Q: What does r²SCAN give for tetragonal LaAg6Ga2 (space group #123)?
A: The formation energy is -0.24 eV per atom.

Q: What does r²SCAN give for hexagonal Hf2ZnAl3 (space group #194)?
A: The interband ε2 at 0.5 eV is 45, the interband ε2 at 0.75 eV is 47, the interband ε2 at 1 eV is 30, the interband ε2 at 1.25 eV is 34, the interband ε2 at 1.5 eV is 32 and the interband ε2 at 2 eV is 24.

Task: estimate the r²SCAN result for tetragonal FeNiCu (space group #129).
Answer: ρλ product along the least favorable axis 24.4 ×10⁻¹⁶ Ω m²

Q: What does r2SCAN+rVV10 give for C12H16FeN6O2S2 (space group P-1)?
A: The conduction-band effective mass is 2.30 mₑ.

Q: What does r²SCAN give for rhombohedral ThMg3Rh4 (space group #166)?
A: The interband ε2 averaged over 800–2500 nm is 31.

Task: estimate the r2SCAN+rVV10 result for orthorhombic SrPdBi (space group #62).
Answer: number of electrons in occupied 4d states per Pd atom 9.5, occupied Pd 4d band center relative to the Fermi level -2.65 eV, number of electrons in occupied 6s states per Bi atom 1.8, occupied Bi 6s band center relative to the Fermi level -10.98 eV, number of electrons in occupied 6p states per Bi atom 4.0 and occupied Bi 6p band center relative to the Fermi level -2.48 eV

Q: What does r²SCAN give for YbSnTeO6 (space group P312)?
A: The number of electrons in occupied 5p states per Sn atom is 0.9, the occupied Sn 5p band center relative to the Fermi level is -7.28 eV, the number of electrons in occupied 5s states per Te atom is 0.9, the occupied Te 5s band center relative to the Fermi level is -12.47 eV, the number of electrons in occupied 5p states per Te atom is 1.4 and the occupied Te 5p band center relative to the Fermi level is -8.63 eV.

Q: What does HSE06 give for monoclinic Co3FeSe4 (space group #8)?
A: The theoretical band gap is 1.42 eV.